DFT results

MnRh3Ga2 (P-3m1), spins 90° spiral by PBEsol => net magnetization 0.0 μB/atom